First-principles data

Within the RPA on a second structure type (on r2SCAN's orbitals), tetragonal NaCdAs [P4/nmm, tetragonal] (type: half-Heusler) is found to have a relative energy of the half-Heusler form by the RPA of 29 meV per atom.